First-principles data

CdZn$_2$SeTe$_2$ (I$\bar{4}$m2)
functional: PBEsol+D3
hole conductivity effective mass (directional harmonic mean): 0.181 mₑ

cadmium chromium fluoride CdCrF$_6$ (R$\bar{3}$), neutral Cr-on-Cd antisite defect (Cr$_\text{Cd}$), 32-atom host supercell, chemical potentials taken from the elemental phases
functional: r²SCAN
E$_{form}$: -3.05 eV

Ca-Y-Al compound Ca$_2$YAl$_9$ (R$\bar{3}$m), neutral Al vacancy (V$_\text{Al}$) (site 3 of 3), 48-atom host supercell, chemical potentials taken from the elemental phases
functional: HSE
remark: doubtful: it includes the strain energy of another functional's geometry
E$_{form}$: 1.01 eV

K-Au-Sn compound KAu$_3$Sn$_3$ (Pmmn), (010)-oriented surface, film 11.5 angstroms in thickness
functional: GGA-PBEsol
calculated bandgap: 0.00 eV

uranium platinum germanide UPtGe (Imm2), (100)-oriented surface, film 4.3 angstroms in thickness
functional: r²SCAN
calculated bandgap: 0.00 eV

Be$_3$Zn$_3$Si$_5$GeAs$_{12}$ (P1)
functional: PET-MAD-S 1.6 (machine-learned potential)
bulk modulus K: 72 GPa

hafnium zirconium palladium germanide HfZrPd$_2$Ge$_2$ (Pmn2$_1$)
functional: r²SCAN
average distance from Hf to its 15 nearest neighbors: 3.095 Å

Sr$_3$Al$_2$O$_6$ (tristrontium aluminate) (I4/mmm), O-site S (S$_\text{O}$) (next to 2 Al), substituted fraction x = 1/24
functional: vdW-DF
remark: doubtful: it includes the strain energy of another functional's geometry
substitution energy: 4.45 eV